Computed values

SiHI2* → SiI2* + H* on Si-terminated HfSi(210) (b < c < a); harmonic transition-state theory on optB88-vdW//rev-vdW-DF2 (remark: the same calculation in rev-vdW-DF2 missed its lab check on barriers); 300 °C reverse rate constant per site at unit coverages, log10(k/s⁻¹) 10.4
Ga dangling bond with two As and one O back-bond near the Al2O3/cation-terminated In0.5Ga0.5As(001) interface, 0.5 Å into the In0.5Ga0.5As from interface 1, the upper cation-terminated (001) face of In0.5Ga0.5As against Al2O3, total charge 0, reaction: among the atoms of Ga• + HCl, a step that breaks As-In, In-O, O-Al and Cl-H and forms In-O, In-Cl, Ga-H and Al-O; HSE06 (remark: one path at one site in one model; a more direct path may be much lower; not checked against measurements); ETS − EFS 0.75 eV
baddeleyite-type hafnia, substitutional C impurity at the O site next to an O vacancy (CO–VO), first O site 4-coordinate by Hf, mean 2.20 Å, second O site 4-coordinate by Hf, mean 2.20 Å, spin-only moments 1 μB (charge -1) and 0 μB (charge -2), charge -1 in a higher-lying local minimum; HSE06 (remark: such barriers missed their lab check, and real ones can be far lower); classical barrier to electron trapping by the defect in charge state -1, from configuration-coordinate curves 0.07 eV; Marcus barrier height for electron trapping at the defect with charge -1 0.06 eV
reaction Ni(EtCp)* → Ni(cyclo[C(CHCH3)CHCHCHCH])* + H* on Ni/Si-terminated NiSi(010) (axes b < a < c); rev-vdW-DF2 (remark: this method missed its lab check; the barrier may be too low, as DFT didn't follow the whole path); forward activation barrier from the adsorbed reactant 0.69 eV
HfZrO4 (Pc), vacancy of Hf, net spin 0 μB at charge -2 and 1 μB at charge -3, in a metastable form at charge -3; DD-r2SCAN (remark: a lower electronic state was found; one charge is never the lowest (negative U); one vibration describes it poorly; the host also self-traps holes; from an extrapolated curve; such barriers missed their lab check, and real ones can be far lower); hole capture barrier from Marcus theory (initial charge state -3) 0.16 eV
Mo2C (Pbcn), dissolved Nb, rich limits set by the pure elements or spontaneous vacancies, ignoring other compounds; optB86b-vdW on r2SCAN geometries (remark: not checked against measurements); Mo-rich equilibrium activation enthalpy of interstitial diffusion, with its most stable site as the zero of energy 7.02 eV; C-rich equilibrium activation enthalpy of interstitial diffusion, with its most stable site as the zero of energy 7.30 eV
Al7BN8 (Cm), Co on B's site, an ordered alloy; r2SCAN with HSE06 band edges (remark: less sure for a partly filled d or f shell; the carriers may be the host's own; a charge may not be stable; the host's gap may be too narrow; this method missed its lab check); double acceptor level (−2/−1) above Ev 4.76 eV; double acceptor level (−2/−1) below Ec 0.32 eV
tetragonal ordered In0.5Al0.5P (P-4m2), substitutional W impurity at the In site (WIn); DD-RSH-CAM; W–P nearest-neighbour bond length for charge +2 2.34 angstrom; displacement of W from the lattice site in charge state +2 0.02 angstrom; W–P nearest-neighbour bond length for charge +1 2.38 angstrom; displacement of W from the lattice site in charge state +1 0.02 angstrom; W–P nearest-neighbour bond length for charge 0 2.41 angstrom; displacement of W from the lattice site in charge state 0 0.03 angstrom